DFT results

Na2ZnCo2O5 [P-3, trigonal] by r²SCAN -> formation energy -1.50 eV per atom
KB2PO6 [Cc, monoclinic] by r²SCAN -> formation energy -2.49 eV per atom
CaNiGe3 [I4mm, tetragonal] by r²SCAN -> formation energy -0.44 eV per atom
(POCl3)(PO2Cl3) [P1, triclinic] by r2SCAN+D4 -> formation energy -1.15 eV per atom
TaMo2O6 [Pc, monoclinic] by r2SCAN+U -> formation energy -2.49 eV per atom
TlAgCdSe2 [P21/c, monoclinic] by r2SCAN+rVV10 -> formation energy -0.44 eV per atom
MgHfO3 [R3c, rhombohedral] by r2SCAN0 -> formation energy -3.50 eV per atom
Cs2CuMnF6 [I4/mmm] by r2SCAN+rVV10 -> formation energy -2.73 eV per atom